| crystal | space group | theory | shear modulus (Hill average) [GPa] | Young's modulus (Hill average) [GPa] | Poisson's ratio (Hill average) | longitudinal speed of sound in a polycrystal [km/s] | transverse speed of sound in a polycrystal [km/s] | elastic Debye temperature [K] |
|---|---|---|---|---|---|---|---|---|
| Ca2Mg2SiGe | Pmc21 | MACE-MPA-0 (machine-learned potential) | 36.10 | 87.46 | 0.211 | 5.994 | 3.626 | 418.8 |
| NaLa2InTe4 | No. 10 | MACE-MPA-0 (machine-learned potential) | 14.85 | 37.45 | 0.261 | 2.978 | 1.694 | 168.0 |
| YCo2Sn | No. 225 | MACE-MPA-0 (machine-learned potential) | 61.05 | 155.9 | 0.277 | 4.958 | 2.754 | 356.6 |
| Ni4AgIn | No. 65 | MACE-MPA-0 (machine-learned potential) | 46.93 | 126.1 | 0.343 | 4.582 | 2.238 | 314.2 |